mBJ run on CaPbSn2O6 [Fm-3m] finished: calculated smallest direct gap = 3.042 eV
vdW-DF-C09 run on LaInTeSe [Pm] finished: calculated smallest direct gap = 0.345 eV
r²SCAN run on ordered ZrPtSn0.25Ge0.25Si0.5 [Pm], [001] axis strained uniaxially by +2.4% finished: calculated smallest direct gap = 1.217 eV
HSE06@PBE run on ordered Hf0.25Zr0.75O2 [P1], (001) in-plane biaxial strain of +1.5%, no out-of-plane cell relaxation finished: calculated smallest direct gap = 6.057 eV
PBEsol run on stannite Cu2ZnSiTe4 [I-42m] finished: calculated smallest direct gap = 0.229 eV [lab value: band gap = 1.47 eV (stannite, 300 K, direct)]
HSEsol run on Sr2GeO4 [Fddd] finished: calculated smallest direct gap = 5.176 eV
GW (G0W0@r2SCAN) run on ordered BeS0.2Te0.8 [Imm2] finished: calculated smallest direct gap = 2.641 eV
mTASK run on ordered In0.6Al0.4P0.8Sb0.2 [R3m] finished: calculated smallest direct gap = 1.614 eV
r2SCAN+D3(BJ) run on C10H12Sb2O4 [P-1] finished: calculated smallest direct gap = 3.921 eV
HSE06 run on HfZr2SiC4 [P3m1] finished: calculated smallest direct gap = 1.681 eV, hole mass (harmonic mean over directions) = 1.081 m_e
r2SCANh run on C20H16Br2 [P-1] finished: calculated smallest direct gap = 4.257 eV
HSE06 run on Cs2Se5 [C2/m], at the lattice parameters of Cs2Te5 finished: calculated smallest direct gap = 1.278 eV